First-principles data

At the PBEsol+U level, rhombohedral Mn$_{2}$Sr$_{3}$O$_{8}$ (space group R$\bar{3}$m, No. 166) (same cell size and shape as Ba$_{3}$Mn$_{2}$O$_{8}$) shows a largest on-site spin moment of 1.921 Bohr magnetons.
At the PBE+D3 level, Mg2HgZnTe4 (space group Cm) shows an effective mass of electrons of 0.11 m0.
According to r2SCAN+D3(BJ), monoclinic Ga$_{8}$Te$_{2}$Se$_{3}$S$_{3}$ (space group Cm, No. 8) has a hole eff. mass (directional harmonic avg.) of 0.389 m0.
At the DFT-r2SCAN level, orthorhombic CoTl$_{2}$F$_{5}$ (space group Cmcm, No. 63) shows a magnetization M of 0.0 μB per atom.
At the DFT-r2SCAN level, rhombohedral MoRuN$_{2}$ (space group R$\bar{3}$m, No. 166) shows an average volume per atom of 10 Å³/atom.
According to DFT-PBE, fluorite TiO$_{2}$ (space group Fm$\bar{3}$m, No. 225) has a compression modulus of 247 GPa. As measured, TiO2 (tetragonal) has a bulk modulus of 210 GPa (single crystal, adiabatic, ultrasonic).
At the PW91 level, trigonal Al$_{3}$As$_{2}$Sb (space group P3m1, No. 156) shows a calculated E$_{g}$ of 0.8 eV.
According to HSE06@PBE, rhombohedral PbGeSTe (space group R3m, No. 160) has a calculated direct band gap of 1.150 eV.
At the DFT-PBE level, tetragonal PbSnS$_{2}$ (space group P4/mmm, No. 123) (under +4.5% shear between [110] and [001]) shows an E(ε) − E(0) of 3.473 meV atom⁻¹ and a σ$_{shear}$ of 0.936 GPa.
According to DFT-PBE, RuCoNiSi6 (space group P3m1) has a lattice parameter along the a axis of 3.860 Å, a c of 9.606 Å, a theoretical density of 5.187 g/cm^3 and a mean nearest-neighbor separation of 2.338 Å.
According to DFT-PBEsol, tetragonal MgCoPb$_{2}$O$_{4}$ (space group P4/mmm, No. 123) has a theoretical density of 8.188 g/cm^3, a mean nearest-neighbor separation of 2.059 Å, a lattice parameter along the a axis of 3.882 Å, a c of 7.558 Å and a mean distance between the magnesium site and the 2 closest atoms of 1.869 Å.
According to DFT (LDA), rhombohedral GeSi$_{6}$ (space group R3m, No. 160) ((0001)-plane biaxial strain: -1%) has a hole eff. mass (directional harmonic avg.) of 0.202 m0, an E(ε) − E(0) of 2.794 meV atom⁻¹ and an average of the two in-plane principal stresses (tension taken as positive) of -2.253 GPa.
According to optB88-vdW, rhombohedral Ge$_{2}$ZrTiO$_{6}$ (space group R3m, No. 160) (uniaxial strain ∥ [0001]: -1.2%) has an E(ε) − E(0) of 0.684 meV atom⁻¹ and a uniaxial tensile stress (negative in compression) of -1.360 GPa.
According to DFT-PBEsol, InTlTe (space group Pnma) has an electronic density of states near the Fermi level (within about 0.4 eV) of 0.380 states/eV per atom.
According to r2SCAN+D3(BJ), monoclinic Mo$_{3}$NbS$_{7}$Se (space group Pm, No. 6) has a ΔH$_{f}$ of -1.1 eV/atom.
At the LDA+U level, cubic ZrZnCe$_{2}$O$_{6}$ (space group Fm$\bar{3}$m, No. 225) shows a magnetization M of 0.2 μB per atom.